Computed values

Mo(CH<sub>3</sub>NCH<sub>2</sub>)* → Mo* + CH<sub>3</sub>NCH<sub>2</sub>* on the Mo(110) surface was studied in optB88-vdW//rev-vdW-DF2 (remark: the same calculation in rev-vdW-DF2 missed its lab check), where its forward activation barrier from the adsorbed reactant equals 0.45 eV.
the Cl-transfer step from adsorbed BH<sub>2</sub>Cl to the Rh(111) surface, BH<sub>2</sub>Cl* → BH<sub>2</sub>* + Cl* was studied in harmonic transition-state theory on optB88-vdW//rev-vdW-DF2 (remark: the same calculation in rev-vdW-DF2 missed its lab check on barriers), where its log10 of the forward rate constant in s⁻¹ at 200 °C equals 8.4, its log10 of the forward rate constant in s⁻¹ at 300 °C equals 9.2, its log10 of the forward rate constant in s⁻¹ at 400 °C equals 9.7, its common logarithm of the rate constant of the back reaction in s⁻¹ per site, at 300 °C and unit coverages equals 5.7 and its log₁₀ of the surface reaction probability per collision from the gas phase at 300 °C equals 0.0.
Within RPBE//rev-vdW-DF2, Ru(CH2C(CH)CH2)(CO)3 adsorbed on Ru(0001) precovered with 12.6 O per nm² (1.59 nm² cell) (remark: the same calculation in rev-vdW-DF2 missed its lab check on clean surfaces; a ligand is bound by another atom than usual) is found to have a ΔΔE_ads vs. clean surface (positive = weaker binding) of 4.39 eV.
Within GGA-PBEsol, Ni<sub>5</sub>Ga<sub>3</sub>Sn<sub>2</sub> (Cmcm, #63) (r²SCAN meta-GGA geometry, axes labelled b, c, a from longest to shortest) is found to have a resistivity–mean free path product for transport along a, constant-λ approximation of 9.07 ×10⁻¹⁶ Ω m², a resistivity–mean free path product for transport along b, constant-λ approximation of 15.5 ×10⁻¹⁶ Ω m², a ρλ along the c axis at constant λ of 18.2 ×10⁻¹⁶ Ω m² and a product of bulk resistivity and electron mean free path ρ<sub>0λ</sub> (constant λ, conductivity averaged over directions) of 13.1 ×10⁻¹⁶ Ω m².
Within DFT-LDA, sphalerite-structure Ga<sub>0.75</sub>Sc<sub>0.25</sub>N:B (2.08 at.% of cations) (zero external stress, random alloy modelled by one Ga<sub>35</sub>Sc<sub>12</sub>BN<sub>48</sub> SQS) (remark: not checked against measurements) is found to have a ΔE relative to wurtzite of 43.8 meV per formula unit.
Within r2SCAN with half a core hole, an O atom (neighbours Ga at 1.88 Å (which has 4 O), In at 1.99 Å (4 O), Zn at 2.01 Å (4 O)) in amorphous InGaZnO4 of low density (5.24 g/cm³) (defect-free, quenched sample 3, 1 eV broadening, energy scale calibrated to ZnO's measured peak) (remark: not checked against measurements; a learned potential made the glass) is found to have an O K-edge XAS peak cross-section (1st of 2 peaks) of 1.31 Mb and a peak absorption cross section at the oxygen K edge (2nd peak out of 2) of 0.57 Mb.
The reaction Mg(C5H5)2(g) + H* → MgC5H5* + C5H6(g) (exchange with a surface group; the molecule's C atom bonds to the surface group's H atom, and the rest of the molecule stays on the surface) at a surface Al atom on H-precovered AlN(0001) (0.75 ML H coverage, 1.00 nm² surface cell) was studied in transition-state theory on r2SCAN+rVV10 (remark: not checked against measurements; the products lie above the transition state), where its decadic logarithm of the kinetic constant in 1/s for an intermediate crossing the barrier at 1100 °C equals 5.0, its decadic logarithm of the kinetic constant in 1/s for an intermediate crossing the barrier at 1350 °C equals 6.3 and its decadic logarithm of the kinetic constant in 1/s for an intermediate crossing the barrier at 1600 °C equals 7.2.
gaseous H2S (name: hydrogen sulfide) was studied in CCSD(T)//ωB97X-D3(BJ) (remark: not checked against measurements), where its adiabatic ionization potential equals 10.40 eV.
Within rev-vdW-DF2, the band of the Si-O stretch of O bonded to Hf and Si (mixed with the Hf-O stretch of O bonded to Hf and Si; motion of the slab's own bonds; one mode per cell) at the reacting site after the step O-Hf(C5H5)(NMe2)2* → O-HfH(C5H5)(NMe2)* + MeN=CH2 (earlier: HfCp(NMe2)3 binds at O-H and loses NMe2 as HNMe2) on (101) surface of α-cristobalite SiO<sub>2</sub> with 4.9 Q³ silanols/nm² (cell area 1.6 nm²) (remark: such values missed their lab check in r2SCAN+rVV10; the product may have lower forms) is found to have a harmonic frequency ω of 1015 1/cm.
Within ωB97M(2) with measured sublimation enthalpies and rev-vdW-DF2's formation energy of the solid, the reaction RhH(PF3)4(g) + SiH4(g) → RhSi(s) + 4 PF3(g) + 5/2 H2(g) (remark: the same calculation in ωB97M-V missed its lab check) is found to have a reaction enthalpy at 298 K of 0.33 eV.
Within CCSD(T)//ωB97X-D3(BJ), the gas-phase dissociative ionization e⁻ + SbH2(iPr) → SbH(iPr) + H⁺ + 2 e⁻ (remark: not checked against measurements) is found to have a 0 K thermochemical threshold energy of 16.39 eV.
Within DLPNO-CCSD(T)/CBS//B3LYP-D4 plus ωB97M-V/SMD solvation, Ge–H bond cleavage in GeF<sub>3</sub>-H by HF in aqueous solution (associative pathway, 3 additional explicit waters, etchant concentration 1 mol/L) (remark: this method missed its lab check; ωB97M-V's barriers for Ge and SiGe are far above those from measured etch rates) is found to have an activation free energy at 25 °C (largest rise from the reactants or any earlier minimum) of 109.1 kJ/mol and a log₁₀(k<sub>TST</sub>/s⁻¹) per bond (25 °C, [etchant] = 1 M) of -6.3.
Within HSE06-D3//r2SCAN+rVV10, SF<sub>6</sub>/α-Al<sub>2</sub>O<sub>3</sub>(0001) (clean surface) (molecular adsorption, coverage 0.73 nm⁻²) (remark: not checked against measurements) is found to have a binding energy to the surface (negative if bound) of -0.42 eV.
polar orthorhombic (Pca21) Hf<sub>0.5</sub>Zr<sub>0.5</sub>O<sub>2</sub> ((101) thin film under +2% biaxial strain, one quasirandom Hf<sub>16</sub>Zr<sub>16</sub>O<sub>64</sub> supercell) was studied in r2SCAN+rVV10, where its ρ equals 8.087 g/cm^3 and its effective polar phonon frequency equals 288 1/cm.
A Va<sub>Si</sub>-F<sub>i</sub> pair in diamond cubic silicon (charge -1, spin 1, about C3v symmetry, nucleus: Si with 4 Si at 2.36 to 2.37 Å, 3.91 Å from the atom with the most spin, mean of 6 alike) was studied in HSE (remark: the isotropic part lacks core polarization), where its isotropic hyperfine interaction with the ²⁹Si nucleus equals -12.7 MHz and its ²⁹Si anisotropic hyperfine parameter b (with A∥ = a + 2b) equals -1.63 MHz.
Within ωB97M-V//ωB97X-D3(BJ), the homogeneous gas reaction in which TiI4 and TiCl4 swap ligands to yield TiClI3 and TiCl3I is found to have a quantum tunnelling correction factor at 100 °C from the Eckart model for the highest transition state of 1, a quantum tunnelling correction factor at 200 °C from the Eckart model for the highest transition state of 1, a quantum tunnelling correction factor at 300 °C from the Eckart model for the highest transition state of 1 and a quantum tunnelling correction factor at 400 °C from the Eckart model for the highest transition state of 1.